With r2SCAN, from the optical spectrum, we obtain for SrCd$_4$ in I4/mmm a Drude plasma energy ħω_p of 6.32 eV. With r2SCAN, from the optical spectrum, we obtain for Ti$_4$AlSiC$_2$ in P$\bar{6}$m2 a Drude plasma energy ħω_p of 3.63 eV. Calculations on YRe2SiC in Cmcm with r2SCAN, from the optical spectrum yield a Drude plasma energy ħω_p of 3.30 eV. Calculations on MgAlGe in P4/nmm (wavelength: 250, thickness: 10) with PBEsol, from the optical spectrum yield a Drude plasma energy ħω_p of 6.97 eV. Calculations on Cs$_2$Ag$_3$BH$_4$ in P3 with r2SCAN+rVV10, from the optical spectrum yield a Drude plasma energy ħω_p of 4.17 eV. Calculations on Li$_2$PbSn$_2$ in Cmmm with r2SCAN, from the optical spectrum yield a Drude plasma energy ħω_p of 7.99 eV. Calculations on BaPtGe in P213 with r2SCAN, from the optical spectrum yield a Drude plasma energy ħω_p of 2.42 eV. With r2SCAN, from the optical spectrum, we obtain for CaBiI in P4/nmm a Drude plasma energy ħω_p of 5.22 eV. Calculations on Sc3Cd3CN in P3m1 with r2SCAN+rVV10, from the optical spectrum yield a Drude plasma energy ħω_p of 3.95 eV. Calculations on BaCu$_5$AgP$_2$ in P4/mmm with r2SCAN+rVV10, from the optical spectrum yield a Drude plasma energy ħω_p of 4.37 eV. With PBEsol, from the optical spectrum, we obtain for NaSc₄Se₅ in R3m, rhombohedral (wavelength: 633, thickness: 200) a Drude plasma energy ħω_p of 2.98 eV. Calculations on ThAsSe in I4/mmm with r2SCAN+rVV10, from the optical spectrum yield a Drude plasma energy ħω_p of 4.06 eV. Calculations on Sr$_{14}$C$_{38}$P$_7$ in P$\bar{3}$ (wavelength: 633, thickness: 10) with r2SCAN, from the optical spectrum yield a Drude plasma energy ħω_p of 3.48 eV. With PBEsol, from the optical spectrum, we obtain for UFe₂SiC in Cmcm, orthorhombic (wavelength: 450, thickness: 10) a Drude plasma energy ħω_p of 2.26 eV. With r2SCAN, from the optical spectrum, we obtain for Sr$_2$Mg$_2$Zn in Immm a Drude plasma energy ħω_p of 3.89 eV. With r2SCAN+rVV10, from the optical spectrum, we obtain for SrSnSb$_2$ in P4/mmm a Drude plasma energy ħω_p of 6.84 eV.